Simulation summary

* hydroxylated anatase TiO2(001) at a terminal OH coverage of 4.7 nm⁻², C atom (bonded to H, C and N; 1.2 Å above the adsorbate-free surface's top heavy atom) of intact adsorbed imidazole, adsorbed at an areal density of 0.78/nm²: r²SCAN ΔSCF on r²SCAN+rVV10 geometries (remark: not checked against measurements; the real surface's full reconstruction is left out) core-level C 1s binding-energy shift (relative to C bonded to H, C and N in gaseous imidazole, 1.37 and 1.37 Å from its heavy neighbours) 0.30 eV, initial-state part of the C 1s shift (relative to C bonded to H, C and N in gaseous imidazole, 1.37 and 1.37 Å from its heavy neighbours) 1.62 eV, final-state (screening) part of the C 1s shift (relative to C bonded to H, C and N in gaseous imidazole, 1.37 and 1.37 Å from its heavy neighbours) -1.32 eV
* H-terminated Ge(111), reaction GeH4(g) + H* → GeH3* + H2(g) (exchange with a surface group; the molecule's Ge atom gives one of its own H atoms to the leaving group, and takes the surface's) at a surface Ge atom, 1.25 nm² supercell: r²SCAN+rVV10 zero-point vibrational energy (ZPVE) correction to the barrier height, measured from the adsorbed state -0.12 eV, difference in zero-point energy between the transition state and the separated reactants -0.10 eV, zero-point vibrational contribution to ΔE_ads in the pre-reaction state 0.02 eV, zero-point energy correction to the reaction energy from the separated reactants to the separated products -0.10 eV
* an extra Mo atom in amorphous Y2Si2O7, charge +1, mean over cells' lowest sites: r2SCAN (remark: this method missed its lab check; a learned potential made the glass) distance from Mo to its nearest neighbor 2.02 Å
* fivefold-coordinated site on GaF3(01-12), ligand transfer F* + SiHCl(CH3)2 → Cl* + SiHF(CH3)2, which hands Cl to a top Ga atom (originally bonded to 5 F), 2.01 nm² supercell: HSE06-D3(BJ)//r²SCAN+rVV10 (remark: not checked against measurements) relative energy of the most stable bound configuration found, referenced to the separated reactants -1.92 eV
* m-Hf0.5Zr0.5O2 (111) slab in vacuum (P21/c, 6 cation layers), Hf and Zr in alternate planes, bare, doped with 1 Ti for Hf per 49 Å² cell, dopants in the second cation layer: PBEsol on r²SCAN+rVV10 geometries (remark: the same calculation in r2SCAN+rVV10 missed its lab check) ΔE_seg(Ti) referenced to the slab centre (favourable if < 0) -0.142 eV per Ti
* beta-Si3N4 (P63/m), Ag on Si's site, charge 0, spin 3/2, about Cs symmetry, nucleus: Si with 4 N at 1.71 to 1.74 Å, 4.13 Å from the atom with the most spin, mean of 2 alike: DD-PBE0 on HSE06 geometries (remark: the isotropic part lacks core polarization) isotropic hyperfine interaction with the ²⁹Si nucleus 5.14 MHz, b(²⁹Si) (A∥ = a + 2b) -0.53 MHz
* elementary step SiH3SiH* → SiH3* + SiH* on Ti5Si3(0001) with mixed Si/Ti termination: optB88-vdW//rev-vdW-DF2 (remark: the same calculation in rev-vdW-DF2 missed its lab check; the program warned about an electronic state; an earlier saddle may be higher) activation energy (Ea) relative to the adsorbed reactant state 0.32 eV
* sinoite (Si2N2O), C-C pair (C_N–C_N), charge -1, spin 1/2, about C1 symmetry, nucleus: Si with 1 O at 1.64 Å, 2 N at 1.74 to 1.75 Å and 1 C at 1.76 Å, 4.47 Å from the atom with the most spin: PBEsol on HSE06 geometries (remark: the isotropic part lacks core polarization) isotropic hyperfine interaction with the ²⁹Si nucleus -15.1 MHz, b(²⁹Si) (A∥ = a + 2b) -2.92 MHz
* a-GaZnO (Ga:Zn = 2:1), O vacancy holding one H (charge 0; as H on metal; the missing O was bonded to 3 Ga; nearest metals Ga at 1.7 Å, Ga at 2.0 Å, Ga at 2.0 Å, Zn at 3.5 Å and Ga at 3.5 Å): LAK on r²SCAN geometries (remark: not checked against measurements; a learned potential made the glass; this form is never the stable one in HSE06) second-moment width √M2 of the full In, Ga and H ESR hyperfine envelope 97.0 mT, root-mean-square width of the entire electron spin resonance spectrum arising from indium, gallium and hydrogen hyperfine interactions (neglecting the nucleus that broadens it most) 28.7 mT, participation ratio P of the spin distribution (~170-atom cell, whole cell = 1) 0.043
* V_Ge near the Al2O3/Ge(001) interface, in Ge, d = 7.6 Å from interface 1 (top Ge(001) face/Al2O3), site CN = 4 (Ge): r2SCAN (remark: one site in one model; shallow levels aren't counted) charge state stable for all Fermi levels in the Ge band gap -2 e
* amorphous In-Ga-Zn oxide (In:Ga:Zn = 1:3:2), O atom (bonded to 2 Ga and 1 Zn at 1.85 to 1.94 Å), defect-free, quenched sample 6: r2SCAN (remark: such values missed their lab check; a learned potential made the glass; the sign means little, as η is near 1) electric quadrupole coupling constant C_Q of the O-17 nucleus 5.81 MHz, electric field gradient asymmetry parameter 0.93
* zinc-blende SiGe (F-43m), Ni on Si's site, an ordered alloy, charge +1, spin 1/2, about C3v symmetry, nucleus: Ni with 4 Ge at 2.31 to 2.35 Å, part of the defect and with the most spin: HSE06 (remark: not checked against measurements; sensitive to the k-mesh; rough, as it's sensitive to the k-mesh) eQV_zz/h for ⁶¹Ni -18.8 MHz, asymmetry parameter η 0.00
* F/Si(100)-(2×1) (two F per dimer, one on each atom), one impact of a neutral 50 eV Ar atom, incident at 55° from the normal, on a line that passes 1.84 Å from F 1.5 Å above the top and 1.23 Å from F 1.5 Å above the top, slab at 0 K, at the moment of the greatest force on the projectile: r²SCAN+rVV10 on r²SCAN geometries (remark: not checked against measurements; one trajectory, not a mean) potential energy with respect to the substrate at rest and the projectile at infinite separation 12.01 eV
* aminated monoclinic HfO2(001) (bridging NH2: 3.8 nm⁻², bridging OH: 3.8 nm⁻²), surface Hf atom (bonded to 5 O and N, and to P of the adsorbate; 1.3 Å below the adsorbate-free surface's top heavy atom) beside intact adsorbed PH3, adsorbed at an areal density of 0.95/nm²: PBEsol ΔSCF on r²SCAN+rVV10 geometries (remark: its lab check passed, but had no case like this; the surface is metastable, as it has a lower form; its calibration, in a metal, may not carry over; less sure for a transition metal in a compound) Hf 4f7/2 binding energy (referenced to the vacuum level of the adsorbate-free surface, calibrated to one measured line) 20.20 eV
* first intermediate in the aqueous cleavage of the Si-O bond of Si(OH)F2-OH by H2F3⁻, 3 further explicit waters, etchant at 1 mol/L, associative path; at this point: adduct: B3LYP-D4/C-PCM d(Si–O) for the bond to the leaving group 1.676 Å
* gas-phase reaction SiI2(OCH3)2 + HI → SiI3OCH3 + CH3OH: ωB97X-D3(BJ) length of the new silicon–iodine bond in the first reaction product 2.39 Å, Mayer bond order of the first product's new silicon–iodine bond 1.23, Hirshfeld partial charge on the Si atom of the first product 0.27 e, H-O bond length in the second product (bond formed by the reaction) 0.96 Å, Mayer bond order of the new H-O bond in the second product 0.98